Simulation summary

formula & space group & system & method & remark & surface energy [J m-2] \\
\hline
Ti12Mn12N5 & F-43m & (100) surface & PBEsol & - & 3.03 \\
orthorhombic Cd2MnO4 & Pbam, orthorhombic & (010) surface & r2SCAN+U & - & 1.36 \\
monoclinic K2SnTe3 & C2/m, monoclinic & (111) surface & r2SCAN & - & 0.10 \\
rhombohedral Ti3V2Os3 & R-3m, rhombohedral & (10-11) surface & r2SCAN & - & 2.90 \\
orthorhombic Y12Fe2Ru3Pb & Immm, orthorhombic & (001) surface & r2SCAN & - & 1.05 \\
rhombohedral Ta2Mn3Al & R-3m, rhombohedral & (20-25) surface & r2SCAN & - & 2.58 \\
monoclinic LiGaGeSiN4 & Pc, monoclinic & (110) surface & r2SCAN & may be polar & 1.95 \\
tetragonal AuAs2P & I-42d, tetragonal & (111) surface & r2SCAN+rVV10 & - & 0.48 \\
rhombohedral Cs4(CN)I3 & R3m, rhombohedral & (11-20) surface & r2SCAN & - & 0.17 \\
HfTi2Cr3Ge3 & Amm2 & (131) surface & PBEsol & - & 2.13 \\
orthorhombic Ni4PdPt & Pmm2, orthorhombic & (112) surface & r2SCAN & - & 1.91 \\
monoclinic La2Fe3O7 & P2_1, monoclinic & (001) surface & r2SCAN & - & 0.95 \\
monoclinic Li3WO4(OH) & Cc, monoclinic & (010) surface & r2SCAN & - & 0.82 \\
rhombohedral K2Na2CdSbAs & R3m, rhombohedral & (10-11) surface & r2SCAN & - & 0.18 \\
cubic BaCu2Ni2F12 & Pn-3, cubic & (310) surface & r2SCAN+U & may be polar & 0.64 \\
orthorhombic Sr2Th4H13 & Pmm2, orthorhombic & (001) surface & r2SCAN & - & 0.63 \\